Crystal, Symmetry, System, Functional, Remark, Result, experiment
the reaction Al(CH3)2ClF* → Al(CH3)ClF* + CH3* on Al/Rh-terminated RhAl(110), -, -, r²SCAN+rVV10//rev-vdW-DF2, this method puts whole depositions too far uphill, reaction energy (each species adsorbed separately) -0.54 eV, -
amorphous oxide of Ga and Zn in the atomic ratio 1:2, -, "Zn atom (bonded to 4 O; 2.57 Å from the defect) at interstitial H (charge -1; as H on metal; nearest metals Zn at 1.6 Å, Zn at 1.6 Å, Zn at 2.6 Å, Zn at 2.8 Å and Zn at 3.5 Å)", HSE06 on r²SCAN geometries, such values missed their lab check; a learned potential made the glass; usually not the lowest form at this charge; includes a lasting rearrangement of the glass, quadrupole coupling C_Q of ⁶⁷Zn 23.3 MHz, -
ClF₃ adsorbed on AlN(0001) with NH₂ on 3/4 of the top Al atoms and NH₃ on the remaining 1/4, -, "coverage 1.00 per nm², intact", r²SCAN+rVV10, "the slab has an unscreened polarization field; at best metastable, as a reacted form is lower in r2SCAN+rVV10", "shortest bond from adsorbate Cl to surface N 2.30 Å; shortest hydrogen bond (N-H···F, from the surface's H to the acceptor) 1.90 Å; largest change in Cl-F bond length on adsorption 0.112 Å", -
Cl-terminated Si(001)-(2×1), -, "reaction H2(g) + Cl* → H* + HCl(g) (exchange with a surface group; the two bonds swap partners) at a surface Si atom, 2.36 nm² cell", transition-state theory on HSE06-D3(BJ)//r²SCAN+rVV10, not checked against measurements, "log10 of the rate of crossing the barrier in s⁻¹ (from the gas at 1 Torr, per free site, 400 °C) -10.5; log10 of the rate of crossing the barrier in s⁻¹ (from the gas at 1 Torr, per free site, 600 °C) -7.1; log10 of the rate of crossing the barrier in s⁻¹ (from the gas at 1 Torr, per free site, 800 °C) -5.0; log10 of the rate of crossing the barrier in s⁻¹ (from the gas at 1 Torr, per free site, 1000 °C) -3.5", -
a free-standing (100) film of 3 cation layers cut from β (C2/m) Ga2O3, -, "indexed on a 12.2 × 3.0 × 5.8 Å cell, bare", r²SCAN+rVV10, this method missed its lab check, change from the bulk in the spacing between cation layers 1 and 2 (counted from the face with the higher vacuum level) 3.6 %; change from the bulk in the spacing between cation layers 2 and 3 (counted from the face with the higher vacuum level) 0.1 %, -
Al₂SiO₅ (amorphous), -, "reaction Si-O + HF → Si-F + H-O of one molecule with one Si-O bond, at one 1.57 Å bond picked for a low transition state, with the attacked Si bonded to 4 O, and the leaving O to 1 Si and 1 Al at an angle of 121° to the bond", r²SCAN on r²SCAN+rVV10 geometries, the same calculation in r2SCAN+rVV10 missed its lab check on reaction energies; a learned potential made the glass; other bonds change too; the search is unsure in glasses with a metal; the attacked bond doesn't fully break, "reaction energy (from the free gas and the empty glass, negative if favourable) -0.56 eV", -
unsupported 6-cation-layer (001) slab cleaved from ferroelectric o-Hf₀.₅Zr₀.₅O₂ (Pca21), -, "polar axis c, Hf and Zr in alternate planes, with 1 × (NH2⁻ added on the positive face and H⁺ added on the negative face) per 26 Å² cell", HSE06 on r²SCAN+rVV10 geometries, this method missed its lab check; sensitive to the arrangement of H; the k-mesh can miss a band edge, "ionisation energy (from the bulk band edge, polarization's positive face) 6.22 eV; ionisation energy (from the bulk band edge, polarization's negative face) 7.44 eV", -
the gas-phase dissociative electron attachment e⁻ + TiOCl → TiO + Cl⁻, -, -, B2GP-PLYP-D3(BJ)//ωB97X-D3(BJ), not checked against measurements, thermochemical threshold energy at 0 K 1.07 eV, -
SnS-type GeS monolayer, -, "at -2% biaxial strain, uniform polarization reversal at fixed lattice", DFT-LDA, not checked against measurements, switching barrier 46.89 meV per 4-atom cell, -
amorphous InGaZnO₄ with a low mass density of 4.75 g cm⁻³, -, "O atom (bonded to 2 Ga and 1 Zn; 3.44 Å from the defect) at interstitial H (charge -1; as H on metal; nearest metals In at 1.7 Å, Zn at 3.2 Å, Ga at 3.4 Å, Ga at 3.7 Å and Zn at 3.8 Å)", LAK on r²SCAN geometries, such values missed their lab check; a learned potential made the glass; usually not the lowest form at this charge, quadrupole coupling C_Q of ¹⁷O 4.19 MHz, -
surface reaction between Al(CH₃)₃* and RuCl₄* giving Al(CH₃)₃Cl* and RuCl₃* on ruthenium (0001), -, -, r²SCAN+rVV10//rev-vdW-DF2, "the same calculation in rev-vdW-DF2 missed its lab check; only an estimate, as no saddle converged", activation barrier from the separately adsorbed reactants 0.19 eV, -
clean Co(0001) surface versus an a-SiO₂ surface with 4.1 OH groups per nm², -, "initial uptake of tricarbonyl(trimethylenemethane)ruthenium after the inhibitor (dimethylamino)trimethylsilane (100 Pa; a layer with a one-molecule gap in each cell wherever it stays), precursor at 10 Pa", transition-state theory on r²SCAN+rVV10 (no better than guessing on published processes), "this method missed its lab check on sticking probabilities; first steps on ideal surfaces, not a film's selectivity; one patch of a glass that a learned potential made; the reference surface relaxed to a lower form; the slab has a lower form; this approach missed its lab check on selectivity; uptake on Co(0001) may be too high; uptake on SiO2 is rough", log10 of the uptake rate on Co(0001) over that on SiO2 (150 °C) 18.1, -
reaction of [MoO₂(H₂PO₄)(OH)(H₂O)₂] with H₃PO₄ in water to give [MoO₂(H₂PO₄)₂(H₂O)₂] and H₂O, -, "ligand, in any protonation state: phosphate", PBE0-D3(BJ)/SMD//B3LYP-D4 with 12 explicit outer waters, "not checked against measurements, and ωB97M-V/SMD's mean absolute error on binding constants is 1.8 log units", log10 of the equilibrium constant at 25 °C -1.8, -
amorphous 1:3:6 indium-gallium-zinc oxide, -, "O atom (bonded to 1 In, 1 Ga and 2 Zn at 1.86 to 2.44 Å), defect-free, quenched sample 3", HSE06 on r²SCAN geometries, such values missed their lab check; a learned potential made the glass, quadrupole coupling C_Q of ¹⁷O -2.20 MHz, -
ZrO₂ in the polar orthorhombic Pca2_1 structure doped with Sn at 3.12% of cation sites and containing uncompensated O vacancies at 1.56% of O sites, -, "stress-free, one quasi-random Zr31SnO63 cell, single domain, axis 1 the long one and 3 along the polarization as counted from fluorite", DFT-LDA, not checked against measurements, "piezoelectric constant d33 -3.1 pm/V; piezoelectric constant d31 -0.8 pm/V; piezoelectric constant d32 -3.7 pm/V; piezoelectric constant d15 -2.3 pm/V; piezoelectric constant d24 9.4 pm/V; piezoelectric constant d33,f of a clamped film (along c) -4.65 pm/V", -
a-HfO₂ with a surface OH coverage of 6.7 per nm², -, "N,N-dimethylaniline adsorbed, 1.19 nm² cell", transition-state theory on r²SCAN+rVV10, not checked against measurements; one patch of a glass that a learned potential made, Arrhenius activation energy of molecular desorption (250 °C) 1.11 eV; log10 of the prefactor of molecular desorption in s⁻¹ (250 °C) 18.7; log10 of the rate constant of molecular desorption in s⁻¹ (150 °C) 5.5; log10 of the rate constant of molecular desorption in s⁻¹ (250 °C) 8.0; log10 of the rate constant of molecular desorption in s⁻¹ (350 °C) 9.7; log10 of the rate constant of molecular desorption in s⁻¹ (450 °C) 10.9, -
activated complex in the gas-phase protolytic reaction between NbCl₅ and H₂O₂ that yields Nb(OOH)Cl₄ and HCl, -, singlet path, ωB97X-D3(BJ), -, Nb-Cl distance (breaking bond) 2.71 Å; Nb-Cl Mayer bond order (breaking bond) 0.54; H-O distance (breaking bond) 1.36 Å; H-O Mayer bond order (breaking bond) 0.26; Nb-O distance (forming bond) 2.05 Å; Nb-O Mayer bond order (forming bond) 0.77, -
the gas-phase reaction InEtCl2 → InHCl2 + C2H4, -, -, transition-state theory on r²SCAN-D4//PBE0-D3(BJ), not checked against measurements, log10 of the high-pressure rate constant in s⁻¹ (200 °C) -9.4; log10 of the high-pressure rate constant in s⁻¹ (300 °C) -5.5; log10 of the high-pressure rate constant in s⁻¹ (400 °C) -2.8, -
ZrO₂ (Pca2₁) doped with Ti at 9.38% of the cation sublattice, -, "stress-free, one quasi-random Zr29Ti3O64 cell", r²SCAN, not checked against measurements, lattice constant a 5.302 Å; lattice constant b 5.042 Å; lattice constant c 5.081 Å, -
intermetallic LaNiSn₂, Cmcm, "r2SCAN structure, axes a < c < b", LAK, -, ballistic conductance per area (across the (001) plane) 0.457 ×10¹⁵ S/m²; ballistic conductance per area (across the (100) plane) 0.432 ×10¹⁵ S/m²; ballistic conductance per area (across the (010) plane) 0.342 ×10¹⁵ S/m²; ballistic conductance per area (across the (110) plane) 0.431 ×10¹⁵ S/m²; ballistic conductance per area (across the (101) plane) 0.441 ×10¹⁵ S/m²; ballistic conductance per area (across the (011) plane) 0.455 ×10¹⁵ S/m², -
titanium silicide TiSi₂, Fddd, interstitial tin atom, PBEsol on r²SCAN geometries, not checked against measurements; it pushes an atom of Si off its site, solution energy (against bulk Sn) 3.68 eV, -
an isolated pair of neutral O and S atoms, -, "lowest electronic state found, spin-unrestricted", scalar-relativistic r²SCAN, -, expectation value of S² (0.35 Å apart) 0.00; expectation value of S² (0.4 Å apart) 0.00; expectation value of S² (0.45 Å apart) 0.00; expectation value of S² (0.5 Å apart) 0.00; expectation value of S² (0.6 Å apart) 2.01; expectation value of S² (0.7 Å apart) 2.01, -
gaseous GeHMe, -, name: hydrido(methyl)germanium, ωB97M-V//ωB97X-D3(BJ), not checked against measurements, vertical ionization energy 8.76 eV; adiabatic ionization energy 8.35 eV; vertical electron affinity 0.63 eV; adiabatic electron affinity 0.70 eV; anion vertical detachment energy 0.73 eV, -
amorphous oxide of Ga and Zn in the atomic ratio 1:5, -, nearest metal to an H on metal at an O vacancy holding one H (charge -1; with two electrons trapped on metals), LAK ΔSCF on r²SCAN geometries, not checked against measurements; a learned potential made the glass; some sites may ionize in a larger cell; most sites are probably less stable than at charge +1, scatter (1σ) of the core-level Zn 2p binding-energy shift (over 5 sites where that is Zn) 0.31 eV, -
amorphous SiO2 with 4.1 OH per nm², -, "reaction O-H* + Ru(EtCp)2 → O-Ru(EtCp)* + EtCpH (Ru(EtCp)2 = bis(ethylcyclopentadienyl)ruthenium) at a full inhibitor layer of CF3COOH (bound by CF3COOH + OH* → C2O2F3* + H2O; 3.4 per nm²), less one molecule per cell,, 1.45 nm² cell", rev-vdW-DF2//r²SCAN+rVV10, not checked against measurements; one patch of a glass that a learned potential made; the separated products may be too high; the slab has a lower form, reaction energy (from the separated reactants to the separated products) 2.04 eV, -
β-Si₃N₄, P6₃/m, "interstitial iron atom, charge +2, spin 2, about Ci symmetry, nucleus: Si with 4 N at 1.70 to 1.77 Å, 2.83 Å from the atom with the most spin, mean of 2 alike, the higher in isotropic coupling's size of 2 such", HSE, the isotropic part lacks core polarization, principal ²⁹Si hyperfine value (smallest in size) 0.38 MHz; principal ²⁹Si hyperfine value (middle in size) 0.41 MHz; principal ²⁹Si hyperfine value (largest in size) -1.49 MHz, -
Mo(501) surface, Im3̄m, "unreconstructed, vicinal to (100)", GGA-PBEsol, not checked against measurements, work function 3.9 eV, "Mo (bcc, Im-3m): work function = 4.6 eV"
As_2O≡Ga• centre near the interface of Al₂O₃ on cation-terminated In₀.₅Ga₀.₅As(001), -, "0.5 Å into the In0.5Ga0.5As from interface 1, the upper cation-terminated (001) face of In0.5Ga0.5As against Al2O3, total charge +1, reaction: Ga-H + H in a bond of the channel → bare Ga + H2", HISS + transition-state theory with a kT/h prefactor, one path at one site in one model; the bonds that change differ from those named; the products have a lower arrangement; not checked against measurements, log10 of the zero-point-corrected reverse rate per second (at 125 °C) -1.2; log10 of the zero-point-corrected reverse rate per second (at 400 °C) 4.8, -
Σ83 coincidence site lattice (735)[112̄] symmetric tilt boundary in fcc Al, -, -, r²SCAN, not checked against measurements, work of separation 1.51 J/m², -
calcium silicide CaSi₂, R3̄m, interstitial oxygen atom, GGA-PBEsol, not checked against measurements, "formation energy relative to that of O's most stable site (extreme Ca-rich limit, where a native defect costs no energy) 0.00 eV; formation energy relative to that of O's most stable site (extreme Si-rich limit, where a native defect costs no energy) 0.00 eV; formation energy relative to that of O's most stable site (chemical potentials midway between their two extremes) 0.00 eV", -
amorphous 3:1:2 indium-gallium-zinc oxide, -, "O atom (bonded to 2 In and 2 Zn; 2.85 Å from the defect) at interstitial H (charge -1; as H on metal; nearest metals Ga at 1.6 Å, Zn at 2.1 Å, In at 3.1 Å, Zn at 3.2 Å and In at 3.3 Å)", r²SCAN, "not checked against measurements; a learned potential made the glass; usually not the lowest form at this charge; includes a lasting rearrangement of the glass; without the cell's charged background, about 0.2 eV higher per unit of positive charge; with the core hole its sign may differ", initial-state O 1s binding-energy shift (relative to its element's mean in the defect-free film) -0.12 eV; initial-state O 1s binding-energy shift (relative to the same atom without the defect) -0.10 eV, -
bare (100) face of TiN, -, "F atom (bonded to Ti of the surface; one of 2 alike) of reacted F2 (split into 2 × F (on Ti)), coverage 0.86 per nm²", r²SCAN on r²SCAN+rVV10 geometries, other products may be lower, "Bader charge of F (ground state) -0.67 e; Bader charge of F (with the core hole, counting its charge) 0.00 e; adsorbate's gain of Bader electrons with the core hole (which overstates the charge transfer) 0.36", -